First-principles data

- vacancy-compensated In-doped rocksalt Zn<sub>0.67</sub>Mg<sub>0.33</sub>O (In on 8.33% and vacancies on 4.17% of all cation sites), stress-free, one quasi-random Zn26Mg16In4O48 cell: HSE06 on r2SCAN+rVV10 geometries (remark: not checked against measurements) highest filled level relative to the wurtzite phase's (aligned at the anions) 0.21 eV, lowest empty level relative to the wurtzite phase's (aligned at the anions) 0.61 eV
- zinc and hafnium co-doped zinc blende Al<sub>0.67</sub>Sc<sub>0.33</sub>N, 2.08 at.% Zn and 2.08 at.% Hf on the cation sublattice, stress-free, one quasi-random Al30Sc16HfZnN48 cell: HSE06 on r2SCAN+rVV10 geometries (remark: not checked against measurements) highest filled level relative to the wurtzite phase's (aligned at the anions) 0.01 eV, lowest empty level relative to the wurtzite phase's (aligned at the anions) -0.84 eV
- zinc and germanium co-doped zinc blende AlN, 4.17 at.% Zn and 4.17 at.% Ge on the cation sublattice, stress-free, one quasi-random Al44Zn2Ge2N48 cell: HSE06 on r2SCAN+rVV10 geometries (remark: not checked against measurements) highest filled level relative to the wurtzite phase's (aligned at the anions) 0.70 eV, lowest empty level relative to the wurtzite phase's (aligned at the anions) -0.94 eV
- Sr+Hf co-substituted rocksalt AlN (cation-site fractions: 4.17% Sr, 4.17% Hf), stress-free, one quasi-random Al44Sr2Hf2N48 cell: HSE06 on r2SCAN+rVV10 geometries (remark: not checked against measurements) highest filled level relative to the wurtzite phase's (aligned at the anions) 0.37 eV, lowest empty level relative to the wurtzite phase's (aligned at the anions) -0.07 eV